Calculated properties

Crystal, Symmetry, System, Functional, Remark, Result
β-gallium(II) sulfide, P6₃/mmc, point defect As_S, DD-RSH-CAM, further charges may be stable, acceptor level (−/0) above E_v 0.82 eV; acceptor level (−/0) below E_c 1.96 eV
Zr₂Ni₇ (001), C2/m, 2 Ni termination above Zr, r2SCAN, -, scalar surface stress ½ Tr f (positive if tensile) 2.1 N/m